DFT results

With rVV10, we obtain for Th2S2SeH2 (R-3m) a cell volume per atom of 20.9 Å^3/atom.